First-principles data

[hybrid DFT (HSE06)] Ti adatom defect on a suspended 1T-PtS2 monolayer (remark: the same atoms are lower as another defect; such values missed their lab check): (2+/0) level relative to the valence band maximum = 0.50 eV, (2+/0) level's depth below the conduction band minimum = 2.19 eV, ε(+2/0) − E_vac = -6.52 eV
[transition-state theory on HSE06-D3(BJ)//r²SCAN+rVV10] hydroxylated m-ZrO2(-111) with 4.5 bridging OH/nm², reaction SiMe3(NMe2) → SiMe3* + NMe2* (SiMe3(NMe2) = (dimethylamino)trimethylsilane), 1.33 nm² cell, gas at 10 Pa (remark: r2SCAN+rVV10 missed its lab check on sticking probabilities; includes a rearrangement of the surface; the product can fall back, so it assumes a further step that takes 1 s; the saddle may be that of another motion; with estimated vibrations): lg(r_net / s⁻¹) per site, competing pathways excluded, T = 150 °C = -4.5, lg(r_net / s⁻¹) per site, competing pathways excluded, T = 250 °C = -5.6, lg(r_net / s⁻¹) per site, competing pathways excluded, T = 350 °C = -7.2, lg(r_net / s⁻¹) per site, competing pathways excluded, T = 450 °C = -8.4